First-principles data

Calculations on chalcopyrite CdSnAs2 in I-42d with r2SCANh yield a formation energy of -0.21 eV per atom. In the lab, it shows a formation enthalpy of -60.7 kJ/mol, or -0.157 eV/atom.

With HSEsol, we obtain for In7SbAs8S32 in I-4 a formation energy of -0.24 eV per atom.

Calculations on Ag with r²SCAN yield a formation energy of 0.00 eV per atom.

Calculations on CaMg2As2 in P-3m1 with r2SCAN+rVV10 yield a formation energy of -1.14 eV per atom.